Computed values

r2SCAN gives monoclinic Cr₃FeP₄ (Pm, #6) an average Bader volume per Cr atom of 9.6 Å^3, an average Bader volume per Fe atom of 10.0 Å^3 and an average Bader volume per P atom of 16.4 Å^3. r2SCAN+rVV10 gives BaY2Cl8 (C2/c) a Ba 5p orbital occupancy per atom of 6.0, a mean energy of the filled barium 5p states measured from the valence band edge of -10.65 eV, an Y 4d orbital occupancy per atom of 1.6, a Cl 3p orbital occupancy per atom of 5.5 and a mean energy of the filled chlorine 3p states measured from the valence band edge of -1.43 eV. r2SCAN+SOC gives monoclinic C₁₂H₁₃ClO (Cc, #9) a spin-orbit-induced spin splitting in the valence band of 0.00 meV and a SOC-induced conduction-band spin splitting of 0.00 meV. r2SCAN+U+rVV10 gives monoclinic iron(II) bromide (C2/m, #12) an in-plane electron effective mass of 1.3 mₑ, a m*_DOS (electrons) of 3.5 mₑ, an effective DOS N_c (T = 300 K) of 1.7e+20 cm^-3, a ΔE to next CB (same spin) of 0.88 eV, a hole effective mass m_h* of 3.6 mₑ and an in-plane effective mass of holes of 2.5 mₑ.